Within WC, Sn₃CuPd₂ in R-3c is found to have a density of states within about 0.4 eV of the Fermi level of 0.455 states/eV per atom.

Within r²SCAN, BaLa₂Ir in R-3m (+0.5% biaxial strain in the (0001) plane) is found to have a lattice constant a of 4.313 Å, a lattice constant c of 31.05 Å, a density of 6.047 g/cm³, a mean distance to the nearest neighbour of 3.243 Å, a shortest distance from Ir to its first shell of neighbours of 2.886 Å and a longest distance from Ir to its first shell of neighbours of 2.886 Å.

Within GGA-PBEsol, ScNiPd₃In in R3m (on the lattice of GdNiPd3In) is found to have a mean distance to the nearest neighbour of 2.696 Å and a mean distance from the Sc site to its 16 nearest neighbours of 3.096 Å.

ScNiCr₂O₆ in R3 was studied in SOGGA, where its density of states within about 0.2 eV of the Fermi level equals 0.523 states/eV per atom, its spin polarisation near the Fermi level equals 99.98 % and its largest spin moment on one atom equals 2.481 μB.

Within r²SCAN, Cu4Al3 in C2/m is found to have a density of states within about 0.2 eV of the Fermi level of 0.246 states/eV per atom and an energy relative to the Immm structure of 17.70 meV/atom.

Within r²SCAN, YCuNiGe₂ in I-4m2 is found to have a volume of 16.3 Å³/atom.

Within DD-r²SCANH, K₃AsP₂ in C2/c (-0.8% uniaxial strain along [100]) is found to have a calculated smallest direct gap of 1.439 eV.

Within r²SCAN, IrRhGa₄ in P4/mmm is found to have a volume of 16.8 Å³/atom.

Within PET-OMat-S (machine-learned potential), SrCaAu₂Al₂ in P-3m1 is found to have a volume of 24.4 Å³/atom.

Within HSE06+D3, Mg2CdI6 in C2/m (at 2 GPa) is found to have a calculated smallest direct gap of 3.445 eV.

Within HSE06, Sr₂NiO₃I in P4/nmm is found to have a volume of 18.7 Å³/atom.

PbH₃F in Pnma was studied in rVV10, where its bulk modulus equals 12 GPa.

AuCoS2 in P2/c was studied in GGA-PBEsol, where its bulk modulus equals 127 GPa.

Nb6Fe7 in R-3m (at 4 GPa) was studied in HISS, where its calculated band gap equals 0.00 eV.

Cd₂Sc₃AlO₈ in R-3m was studied in HSE06, where its calculated smallest direct gap equals 4.079 eV.

Within r²SCAN, NaAu₃TiTe₄ in P-43m is found to have a lattice constant a of 6.480 Å, a density of 7.154 g/cm³ and a mean distance to the nearest neighbour of 2.719 Å.